First-principles data

chalcopyrite ZnGeSb$_{2}$ (space group I-42d, #122), (211) slab by r2SCAN+rVV10 => E$_{surf}$ 0.73 J/m^2
Mg$_{6}$HfN$_{2}$ (space group P-3m1, #164) by r²SCAN => smallest principal value of the phonon-limited resistivity tensor at 300 K 7.71 μΩ cm, ρ$_{max}$/ρ$_{min}$ over crystal directions 7.85, Ziman resistivity ρ$_{e}$-ph at T = 77 K (r²SCAN) 1.16 μΩ cm, temperature coefficient of the phonon-limited resistivity at 300 K in r2SCAN 0.411 % per K, τ$_{Drude}$ (300 K, r2SCAN) 18.6 fs, intraband plasma energy at the r2SCAN level 4.91 eV